Computed values

ScSb3STe5 [R3m]; PBE+D3(BJ); density ρ 6.160 g/cm^3; average nearest-neighbor distance 2.910 Å; lattice constant a 4.152 Å; lattice parameter c 58.51 Å; average distance from the Sc site to its 6 nearest neighbors 2.922 Å
AgNa3O [Pm-3m], -0.8% biaxial strain in the (001) plane; DFT (PBEsol); density ρ 3.322 g/cm^3; average nearest-neighbor distance 2.478 Å; shortest O nearest-neighbour distance 2.283 Å; largest O–ligand distance in the first coordination shell 2.311 Å; relative change in the (001) interplanar spacing 0.429 %
NaLiBi2O6 [Cmmm]; DFT (PBE); density ρ 6.569 g/cm^3; average nearest-neighbor distance 2.194 Å; lattice constant a 8.061 Å; b lattice parameter 8.109 Å; lattice parameter c 4.206 Å; average distance from the Bi site to its 6 nearest neighbors 2.126 Å
Hg2AsCl [P3m1]; DFT (PBE); density ρ 6.547 g/cm^3; lattice constant a 4.544 Å; lattice parameter c 7.257 Å; mean first-shell distance at the Hg site 2.745 Å